an adatom of S on free-standing monolayer 1T-ZrS2
functional: rev-vdW-DF2
remark: one charge is never the lowest in HSE06 (negative U); such values missed their lab check
(+2/+1) defect level above the top of the valence band: -0.11 eV
(+2/+1) defect level below the bottom of the conduction band: 1.25 eV
defect level ε(+2/+1) with respect to the vacuum level: -6.71 eV
(+1/0) defect level above the top of the valence band: -0.27 eV
donor ionization energy (+1/0): 1.41 eV
defect level ε(+1/0) with respect to the vacuum level: -6.87 eV

low-density a-InGaZnO4 (ρ = 5.53 g/cm³), Zn atom (bonded to 4 O; 3.75 Å from the defect) at interstitial H (charge -1; as a hydroxyl; nearest metals Ga at 2.6 Å, Ga at 2.7 Å, Zn at 2.8 Å, In at 2.9 Å and In at 3.0 Å)
functional: r²SCAN
remark: not checked against measurements; a learned potential made the glass; metals trap two of the electrons, and in HSE06 such forms are almost never as stable as charge +1; includes a lasting rearrangement of the glass; without the cell's charged background, about 0.2 eV higher per unit of positive charge; with the core hole its sign may differ
initial-state ΔBE(Zn 1s) vs. the Zn mean in the defect-free film: 0.36 eV
Zn 1s binding energy shift in the initial-state approximation, relative to the same atom without the defect: -0.03 eV

aqueous-phase ligand substitution [Ni(H2O)6]²⁺ + C2H4NO2⁻ → [Ni(C2H4NO2)(H2O)4]⁺ + 2 H2O, ligand, in any protonation state: acetohydroxamate
functional: ωB97M-V/SMD//B3LYP-D4 with 12 explicit outer waters
remark: this method missed its lab check; the method's mean absolute error on like measurements is 1.8 log units
log stability constant (log₁₀ K) at 25 °C: 9.2
standard Gibbs free energy of reaction at 25 °C: -52.5 kJ mol⁻¹

missing O atom near the interface of a HfSiO4 film on Si(001), 5.7 Å from the lower Si(001) interface (interface 2) into the amorphous HfSiO4, bonded to 2 Si atoms
functional: r²SCAN
remark: one site in one model; not converged with the cell's size; a lower structure may be missing; the same calculation in HSE06 missed its lab check
effective correlation energy U for defect charge q = +1: -1.31 eV

dissociation of adsorbed SiH2Cl into SiH2* and Cl* on Si-terminated t-WSi2(112) (tetragonal)
functional: harmonic transition-state theory on rev-vdW-DF2
remark: this method missed its lab check on barriers
lg(k_fwd/s⁻¹) at 200 °C: 6.7
lg(k_fwd/s⁻¹) at 300 °C: 7.7
lg(k_fwd/s⁻¹) at 400 °C: 8.3
log10 of the reverse rate coefficient in s⁻¹ per surface site at 300 °C, for unit coverages of the reacting species: 3.4

trisilylamine adsorbed on bare W(110), coverage 0.88 per nm², intact
functional: vdW-DF2
remark: the same calculation in r2SCAN+rVV10 missed its lab check; partly dissociated, with a bond stretched by over 18%; at best metastable, as a reacted form is lower in r2SCAN+rVV10
adsorption energy, defined as E(adsorbate/surface) − E(surface) − E(free adsorbate): -2.76 eV

ZnSe, substitutional Ni impurity at the Zn site, total magnetic moment 2 μB for q = 0 and 1 μB for q = -1
functional: HSE06 + one-dimensional multiphonon theory
remark: other routes probably dominate; such values missed their lab check badly, and real capture can be far faster
direct MPE electron capture cross section at 300 K (initial charge 0): 5.8e-20 cm²
direct MPE electron capture cross section at 150 K (initial charge 0): 2.8e-21 cm²
direct MPE electron capture cross section at 450 K (initial charge 0): 3.1e-19 cm²
nonradiative electron capture coefficient at 300 K, direct multiphonon emission, for a center initially in charge state 0: 1.9e-12 cm³/s
thermal activation energy of σ_n near 300 K, electron capture at q = 0: 0.12 eV

Σ21 (111) twist grain boundary in fcc Au
functional: r²SCAN
remark: not checked against measurements
work of separation into two free surfaces: 1.62 J/m²

tetragonal (P42/nmc) HfO2 with Gd on 6.25% of the cation sites, Ce on 3.12% of the cation sites and compensating vacancies on 1.56% of the O sites, stress-free, one quasi-random Hf29Gd2CeO63 cell
functional: r2SCAN+rVV10
remark: the tetragonal cell is distorted, and is tetragonal only on average; the cell is held, and may deform if free
effective polar phonon frequency: 202 1/cm

the aqueous equilibrium [TaO(OH)3(H2O)2] + HSO4⁻ + H⁺ ⇌ [Ta(SO4)(OH)3(H2O)2] + H2O, ligand, in any protonation state: sulfate
functional: ωB97M-V/SMD//B3LYP-D4 with no outer waters and a literature proton hydration energy
remark: not checked against measurements, and ωB97M-V/SMD's mean absolute error on binding constants is 8.1 log units
decimal logarithm of the equilibrium constant K at 25 °C: 5.7
standard Gibbs free energy of reaction at 25 °C: -32.7 kJ mol⁻¹

sixth transition state in the aqueous cleavage of the Si-N bond of Si(NH2)3-NHSiH3 (a cluster model of silicon nitride) by water (helped by H3PO4), 3 further explicit waters, etchant at 1 mol/L, associative path; at this point: Si-N breaks
functional: ωB97M-V/SMD//B3LYP-D4
Wiberg index of the scissile Si–N bond to the leaving group: 0.14
IAO net charge q(Si) of the central atom: 1.79 e
intrinsic atomic orbital (IAO) charge of the departing nitrogen: -1.00 e

rutile SnO2 (space group P42/mnm), Ag on Sn's site, in its lowest form at each charge
functional: HSE06
remark: not checked against measurements
acceptor ionization energy (0/-1): 1.45 eV
rate of change with pressure of E_T − E_V for the (0/-1) level: 30 meV/GPa
d(E_C − E_T)/dp, 0/-1 level: 25 meV/GPa

brookite TiO2 with 2 Ca for Ti and 2 O vacancies in 8 formula units, most stable of the configurations tested, unstressed
functional: LDA
remark: the same calculation in r2SCAN+rVV10 missed its lab check; the rutile cell is probably only metastable; the rutile cell is partly reconstructed; the brookite cell is probably only metastable; the brookite cell is partly reconstructed; these methods wrongly put other TiO2 phases below rutile; the brookite cell's phonons weren't tested
energy difference ΔE relative to the rutile structure: -122.1 meV per formula unit

gaseous CHClI, name: chloroiodomethyl radical
functional: r2SCAN-D4//ωB97X-D3(BJ)
remark: not checked against measurements
ionization energy without geometry relaxation: 8.15 eV
vertical electron affinity EA_v: 0.42 eV
EA_ad: 1.53 eV
VDE of the anion: 2.42 eV

polar o-ZrO2 with 6.25% of the cations replaced by Ge, (001) thin film, in-plane biaxial strain 0%, one Zr30Ge2O64 quasirandom supercell, homogeneous ferroelectric switching with the path passing through the tetragonal polymorph
functional: r2SCAN+rVV10
transition-state cell volume normalised by the number of cation sites: 33.91 Å³
calculated VBM–CBM gap (at the transition state): 4.48 eV

hcp Ru(0001) / D513 Cu2Al3(11-20) junction, written bottom/top, 11:2 surface unit cells matched, mismatch strain up to 2%, each crystal twisted by 1° from the previous one (close-packed rows)
functional: r²SCAN
remark: an idealized interface
d_⊥ between lower Ru and upper Cu2Al3: 2.14 Å
closest Ru–Al contact across the lower Ru/upper Cu2Al3 interface: 2.47 Å
closest Ru–Cu contact across the lower Ru/upper Cu2Al3 interface: 2.57 Å